Simulation summary

- amorphous InGaZnO4 (cooled at 3 K/ps), O atom (bonded to 2 In and 3 Zn; to 2 In and 2 Zn without the defect; 3.58 Å from the defect) at interstitial H (charge -1; as a hydroxyl; nearest metals Ga at 2.4 Å, Ga at 2.4 Å, Zn at 2.5 Å, In at 3.1 Å and In at 3.2 Å): DFT (r2SCAN) (remark: not checked against measurements; a learned potential made the glass; metals trap two of the electrons, and in HSE06 such forms are almost never as stable as charge +1; includes a lasting rearrangement of the glass; without the cell's charged background, about 0.2 eV higher per unit of positive charge; with the core hole its sign may differ) O 1s XPS binding energy shift (initial-state approximation) referenced to the mean of all O sites in the defect-free film -0.20 eV, O 1s binding energy shift in the initial-state approximation, relative to the same atom without the defect -0.08 eV